{"compound": "lone gallium adatom on suspended monolayer 1H-WSe2 with a tungsten monovacancy", "method": "r2SCAN+rVV10", "remark": "not checked against measurements; the atom falls into the opening, which then holds it; a hop in from further out wasn't calculated; leaving the opening costs more", "penetration barrier from above, relative to the landing site [eV]": 0.00, "energy barrier for penetration through the sheet from below, measured from the landing site [eV]": 0.00}
{"compound": "one Ni atom on free-standing monolayer 1H-MoS2 with Re in place of one Mo", "method": "HSE06+rVV10 on r2SCAN+rVV10 geometries", "remark": "not checked against measurements", "Eb for penetration through the sheet, from the landing site [eV]": 2.80}
{"compound": "one Fe atom on suspended single-layer 1H-WSe2 with a pair of neighbouring V_Se in the upper face", "method": "rev-vdW-DF2 on r2SCAN+rVV10 geometries", "remark": "not checked against measurements", "penetration barrier from above, relative to the landing site [eV]": 2.49, "energy barrier for penetration through the sheet from below, measured from the landing site [eV]": 0.04}
{"compound": "single Al atom on suspended single-layer 1T-PtSe2 with one V_Se in the top face", "method": "r2SCAN+rVV10", "remark": "not checked against measurements; may not be converged; leaving the opening costs more", "penetration barrier from above, relative to the landing site [eV]": 2.63, "energy barrier for penetration through the sheet from below, measured from the landing site [eV]": 0.04}
{"compound": "Y adatom on free-standing 1H-WS2 monolayer with a WS_3 vacancy cut from the upper face, one W removed with three of its S neighbours", "method": "RPBE on r2SCAN+rVV10 geometries", "remark": "not checked against measurements; leaving the opening costs more", "penetration barrier from above, relative to the landing site [eV]": 0.66, "energy barrier for penetration through the sheet from below, measured from the landing site [eV]": 0.30, "energy barrier for passing through the monolayer from its lowest-energy site [eV]": 0.83}
{"compound": "one Ga atom on free-standing graphene with a divacancy whose 4 rim atoms each carry one H", "method": "rev-vdW-DF2 on r2SCAN+rVV10 geometries", "remark": "not checked against measurements", "Eb for penetration through the sheet, from the landing site [eV]": 1.98}
{"compound": "one Hf atom on a perfect, vacancy-free 1H-MoTe2 ML sheet (freestanding)", "method": "rev-vdW-DF2 on r2SCAN+rVV10 geometries", "remark": "not checked against measurements; the top is a crossing of two electronic states; a trap on the path costs more to leave; assumes that the spin changes freely", "Eb for penetration through the sheet, from the landing site [eV]": 0.24}
{"compound": "Au adatom on free-standing 1H-phase MoS2 monolayer under 2% biaxial tension with a top-face and a bottom-face S vacancy placed as close as possible", "method": "HSE06+rVV10 on r2SCAN+rVV10 geometries", "remark": "not checked against measurements; the top is a crossing of two electronic states; leaving the opening costs more", "Eb for penetration through the sheet, from the landing site [eV]": 1.84}